Computed values

Compound & Symmetry & Case & Functional & Remark & Result \\
\hline
D03 Fe$_{3}$Ga & Fm-3m & Zr on the Fe site (next to 8 Fe), on 1 of 24 sublattice sites & DFT-PBEsol & - & energy of substitution -0.1 eV \\
NbRh$_{2}$Zn & I4/mmm & (100) slab, 8.1-Å-thick slab & DFT-r2SCAN & - & computed band gap 0.0 eV \\
NiAgIn$_{2}$ & Imm2 & (010) slab, 4.3-Å-thick slab & DFT-PBEsol & doubtful: the cells may differ in a second way, such as a distortion that only some of them made, so their differences needn't come from the stated change & surface formation energy 1.0 J/m^2 \\
MgAu$_{2}$O$_{4}$ & C2/c & - & DFT-r2SCAN & - & computed maximum bandgap in the neighbourhood of the Fermi energy 1.861 eV; computed ε(lowest unoccupied) − ε(highest occupied) 1.861 eV \\
NbRu3Ge2 & P4/mmm & - & r²SCAN+D3(BJ)+SOC & - & ΔH$_{f}$ -0.3 eV atom⁻¹ \\
Nb5Ru & Cmmm & - & DFT-PBEsol & doubtful: two programs disagree under PBEsol & RI at 589 nm 2.948 \\
M-type GdTaO$_{4}$ & C2/c & Nb on the Ta site, on 1 of 4 sublattice sites & DFT-r2SCAN & doubtful: it includes the strain energy of another functional's geometry & energy of substitution 0.4 eV \\
NiTi & Pnma & Mo on the Ti site, on 1 of 16 sublattice sites & DFT-r2SCAN & - & lattice parameter a 5.131 Å; length of lattice vector b 4.080 Å; unit-cell parameter c 5.088 Å; average bond length at the dopant site (11 nearest neighbors) 2.661 Å; atomic volume change ΔΩ/Ω$_{0}$ -0.265 % \\
GdRuO$_{4}$ & P2$_{1}$/c & (001) slab, 10.8-Å-thick slab & SevenNet-l3i5 (machine-learned potential) & not the ground state & surface formation energy 0.8 J/m^2 \\
Mg$_{3}$In$_{2}$Ga & - & (010)-oriented slab, film thickness ca. 14 Å, Miller indices {110} in the underlying tetragonal lattice, Ge substitution at the outermost Ga positions & DFT-r2SCAN & doubtful & density of states within about 0.2 eV of the Fermi energy 0.364 states/eV per atom \\
Sr$_{4}$NbSb$_{3}$O$_{14}$ & Cm & - & LAK & - & computed band gap 1.7 eV \\
K5CoPoO2 & P4/mmm & - & DFT-HSE06 & doubtful & computed maximum bandgap in the neighbourhood of the Fermi energy 1.972 eV \\